{"compound": "orthorhombic B2 La1 Pt1 Rh2", "space_group": "Cmmm", "method": "DFT (r2SCAN)", "net magnetic moment [μB per atom]": 0.00}
{"compound": "orthorhombic As1 In1 Te1", "space_group": "Pnma", "method": "rev-vdW-DF2", "net magnetic moment [μB per atom]": 0.00}